Calculated properties

SiO2 on Si(110), Si dangling bond (backed by three Si, a centre of the Pb family) near the interface, 0.9 Å into the Si from interface 1, total charge 0, reaction: Si• + H2S → Si-SH + H | HISS (remark: one path at one site in one model; the bonds that change differ from those named; the released atom ends up bonded, not free; the products have a lower arrangement; not checked against measurements) | E_FS relative to neutral DB + H₂S(g): 0.62 eV